Calculated properties

Compound; System; Theory; Remark; Result
Si substituted for the threefold-coordinated Al of a dangling bond backed by three N, near the interface of Si3N4 with the polar faces of Al0.25Ga0.75N; 0.7 Å into the Al0.25Ga0.75N from interface 1, the metal face, (0001), of Al0.25Ga0.75N against Si3N4; r2SCAN; "one site in one model; one charge is only metastable; the carrier is trapped on other atoms nearby; the same calculation in HSE06 missed its lab check"; transition level above valence band of Al0.25Ga0.75N (0/-1) 3.73 eV
Al vacancy near the interface of SiO2 deposited on the polar faces of Al0.25Ga0.75N; 0.6 Å into the Al0.25Ga0.75N from interface 1, the metal face, (0001), of Al0.25Ga0.75N against SiO2, at a site bonded to 3 N + 1 O; r2SCAN; "one site in one model; a metastable level in HSE06; a broken-symmetry spin state; the same calculation in HSE06 missed its lab check"; transition level above valence band of Al0.25Ga0.75N (0/-1) 0.70 eV
interface-adjacent H interstitial in the Al2O3/Al0.25Ga0.75N(0001) heterostructure; 5.1 Å into the amorphous Al2O3 from interface 1, the Ga face, (0001), of Al0.25Ga0.75N against Al2O3, bonded to 1 O at charge +1, bonded to 2 Al at charge -1; HISS; "one site in one model; one charge is only metastable; the H stays a proton, with its electrons on the stack's own atoms; the same calculation in HSE06 missed its lab check"; transition level above valence band of Al0.25Ga0.75N (+1/0) 5.55 eV